Computed values

| compound | symmetry | case | theory | remark | top zone-centre optical mode [1/cm] |
|---|---|---|---|---|---|
| SrBaBr2 | R-3m | on the lattice of SrCaBr2 | hybrid DFT (HSE06) | without LO-TO splitting | 145 |
| Sc2Ga3N5 | Imm2 | - | DFT-PBEsol | without LO-TO splitting | 670 |
| ZrMo₂VSi₄ | Pmm2 | - | DFT-PBEsol | without LO-TO splitting | 425 |
| Zr₃PtAl₃Ge₂ | P6̄2m | - | DFT-PBEsol | without LO-TO splitting | 346 |
| ordered Sn₀.₂Ge₀.₈ | Imma | (100)-plane biaxial strain: +2.4%, cell clamped out of plane | DFT (r2SCAN) | without LO-TO splitting | 263 |
| Ca₂BiSb₂ | Immm | +2.4% biaxial strain parallel to (100) | hybrid DFT (HSE06) | without LO-TO splitting | 177 |
| ZrRuCoAl | F-43m | - | vdW-DF2 | without LO-TO splitting | 258 |
| V5Mo3 | Cmmm | - | DFT-PBEsol | without LO-TO splitting | 316 |
| Ga₂AlPAs₂ | I4̄m2 | under 2 GPa pressure | DFT (r2SCAN) | without LO-TO splitting | 406 |
| stannite-type Cu₂HgSnTe₄ | - | +2.25% biaxial strain parallel to (001) | DFT-PBEsol | without LO-TO splitting | 180 |
| In₃Te₄ | R3̄m | +0.5% biaxial strain parallel to (0001) | r2SCAN+D3(BJ) | without LO-TO splitting | 157 |
| Cs₂PbBr₄ | C2/m | +1% biaxial strain parallel to (010) | DFT (r2SCAN) | without LO-TO splitting | 123 |
| La₂Ir₃Ga | R3̄m | - | DFT-PBEsol | without LO-TO splitting | 245 |
| ordered Cd₀.₂Zn₀.₈S₀.₈Te₀.₂ | R3m | in the MgZn₄S₄Te lattice | MACE-MPA-0 (machine-learned potential) | without LO-TO splitting | 321 |
| Ga₂NAs | R3m | - | DFT-PBEsol | without LO-TO splitting | 552 |
| TaMoAuPt | Pmmm | on the lattice of TaMoRhPt | DFT-PBEsol | without LO-TO splitting | 224 |